We ran RPBE//rev-vdW-DF2 on adsorbed BHCl on Cu(111) (remark: the same calculation in rev-vdW-DF2 missed its lab check) and found that its energy of formation from BH₃(g), HCl(g) and H₂(g) is -0.85 eV.